Calculated properties

With PBEsol ΔSCF on r²SCAN+rVV10 geometries, we obtain for an O atom (bonded to O, and to Si of the surface; one of 2 alike) of intact adsorbed O2 on pristine (010) facet of Pnma NiSi (smallest lattice constant b) (surface coverage 0.89 nm⁻²) (remark: not checked against measurements; the thin slab distorts; the surface is metastable, as it has a lower form; at best metastable, as a reacted form is lower) a ΔEB(O 1s) relative to O bound to 2 H in H₂O(g), with the adsorbate-free work function φ added to the Fermi-referenced EB of -4.20 eV.